DFT results

Calculations on gaseous NbF4(NCO) (name: tetrafluoro(isocyanato)niobium) with ωB97X-D3(BJ) yield a maximum F–Nb–N valence angle of 116 deg.